DFT results

compound & symmetry & theory & result \\
\hline
SrSn$_{2}$Te$_{3}$ & P-3m1, No. 164 & TM & volume 33.3 Å³ per atom \\
Na2YScSe4 & P2/m & optPBE-vdW & bulk modulus 42 GPa \\